1. Ga5AlSn (P4/mmm), neutral C interstitial, 28-atom cell: r2SCAN+SOC average DOS within approximately ±0.4 eV of the Fermi level 0.393 states/eV per atom
2. tetragonal FePt₂Zn (#123), iron-site gold (AuFe), sublattice concentration 1/8: r2SCAN unit-cell edge length a 2.807 Å, cell parameter along the c axis 7.217 Å, avg. dopant–NN distance (12 neighbors) 2.772 Å, relative change in volume per atom 1.341 %
3. Na2FeBr4 (Cmmm): M06-SX (remark: doubtful: the run may have ended in a false, metastable or unconverged electronic or spin state) calculated largest spacing between adjacent energy levels near the Fermi level 4.152 eV, calculated highest occupied to lowest unoccupied eigenvalue gap 4.152 eV
4. cubic Ni₄AgIn (#216), neutral silver vacancy (VAg), 24-atom supercell, elemental reference states: SevenNet-0 (machine-learned potential) (remark: not the ground state) defect formation enthalpy ΔHf 0.80 eV
5. tetragonal Sr₅Ca (#123): r2SCAN average DOS within approximately ±0.2 eV of the Fermi level 1.433 states/eV per atom
6. ZrPt5Zn4 (P4/mmm), neutral Pt vacancy (site 2 of 3), 40-atom cell, from the pure elements: PET-OMat-S (machine-learned potential) defect formation enthalpy ΔHf 2.08 eV
7. La2AuIn8 (P4/mmm), Sr substituting for La, 1 in 8: r2SCAN ΔE_sub 0.80 eV
8. Ge7C (R3m), neutral C vacancy, under -1.6% of biaxial strain in the (111) plane, 32-atom cell, Ge-rich: PET-OMat-S (machine-learned potential) defect formation enthalpy ΔHf 2.05 eV
9. triclinic Mg₄ZnSTe₄ (#1): HSE06 calculated energy band gap 3.04 eV
10. tetragonal scheelite BiVO₄, vanadium-site indium (In(V)), sublattice concentration 1/4: HSE06 calculated largest spacing between adjacent energy levels near the Fermi level 2.079 eV, calculated highest occupied to lowest unoccupied eigenvalue gap 2.079 eV
11. AlAs, aluminum-site tin (SnAl), 6.25% Sn doping: MS2 (remark: doubtful: the moment doesn't fit the electron count, so bands are partly filled on this k-mesh) net spin magnetization integrated over the cell 0.703 Bohr magnetons, maximum spin magnetic moment on a single atom 0.110 Bohr magnetons
12. trigonal Mg₄Sn₃Ge₃O₁₆ (#156), neutral magnesium vacancy (VMg) (site 2 of 4), periodic cell with 26 atoms: LDA net spin magnetization integrated over the cell 2 Bohr magnetons, maximum spin magnetic moment on a single atom 0.296 Bohr magnetons
13. tetragonal SnGe₂Si₅ (#111), neutral interstitial copper atom (Cuᵢ), 32-atom supercell, elemental reference states: SevenNet-l3i5 (machine-learned potential) defect formation enthalpy ΔHf 1.11 eV
14. Y2PtZn5 (P21/m), neutral Pt-on-Zn antisite (9-fold site), 32-atom cell: r2SCAN average DOS within approximately ±0.4 eV of the Fermi level 0.472 states/eV per atom
15. hexagonal EuAuAs(112̄0) slab (#194), film thickness 8.8 Å: HISS (remark: doubtful: it includes the strain energy of another functional's geometry) surface energy 0.91 J/m²
16. tetragonal UOSe (#129), neutral uranium vacancy (VU), periodic cell with 24 atoms: r2SCAN net spin magnetization integrated over the cell 10.01 Bohr magnetons, maximum spin magnetic moment on a single atom 1.659 Bohr magnetons